DFT results

Q: What does r2SCAN+rVV10 give for the reaction Si-H + H2S → Si-SH + H2 of one molecule with one Si-H bond in hydrogenated amorphous silicon, with 10% H (modelled as H12Si108) (at one 1.5 Å bond picked for a low transition state, with the attacked Si bonded to 1 H and 3 Si, and the leaving H to 1 Si, in the product) (remark: a learned potential made the glass)?
A: The Bader charge of the attacked Si is 0.45 e and the Bader charge of the molecule's S is -0.63 e.

Q: What does r2SCAN+rVV10 give for the reaction Si-O + HCl → Si-Cl + H-O of one molecule with one Si-O bond in amorphous Si4O5N2 (at one 1.64 Å bond picked for a low transition state and for a low product, with the attacked Si bonded to 3 O and 1 N, and the leaving O to 2 Si at an angle of 94° to the bond, with the molecule beside it, before it reacts) (remark: a learned potential made the glass)?
A: The Bader charge of the attacked Si is 3.21 e, the Bader charge of the leaving O is -1.61 e, the Bader charge of the molecule's Cl is -0.38 e and the Bader charge of the transferred H is 0.36 e.